non-crystalline SiO2 with 4.1 surface OH groups per square nanometer, tetrakis(dimethylamido)hafnium adsorbed on a full inhibitor layer of benzotriazole (bound by benzotriazole + OH* → C6H4N3* + H2O; 2.1 per nm²), supercell area of 1.45 nm² by rev-vdW-DF2//r2SCAN+rVV10 (remark: not checked against measurements; one patch of a glass that a learned potential made; the slab has a lower form) -> molecular E_ads, negative for exothermic adsorption -0.78 eV
bare Ru(0001), (cyclopentadienyl)trimethoxohafnium adsorbed on a full inhibitor layer of bis(dimethylamino)dimethylsilane (bound by SiMe2(NMe2)2 → SiC6H17N2* + ½ H2; 1.9 per nm²), 1.57 nm² cell by optB88-vdW//r2SCAN+rVV10 (remark: not checked against measurements) -> molecular E_ads, negative for exothermic adsorption -0.91 eV
bare C54-TiSi2(001), tricarbonyl(trimethylenemethane)ruthenium adsorbed on a full inhibitor layer of 3-hexyne (bound by hexyne → C6H9* + H*; 2.6 per nm²), 1.57 nm² cell by optB88-vdW//r2SCAN+rVV10 (remark: not checked against measurements; the slab has a lower form) -> molecular E_ads, negative for exothermic adsorption -0.53 eV
amorphous Si3N4 with 4.3 NH2 and 4.3 NH per nm², RuO4 adsorbed on a full inhibitor layer of methanesulfonic acid (bound by MeSO3H + NH2* → CH3SO3* + NH3; 3.4 per nm²), less one molecule per cell,, 1.16 nm² cell by HSE06-D3(BJ)//r2SCAN+rVV10 (remark: not checked against measurements; one patch of a glass that a learned potential made; the slab has a lower form) -> molecular E_ads, negative for exothermic adsorption -0.67 eV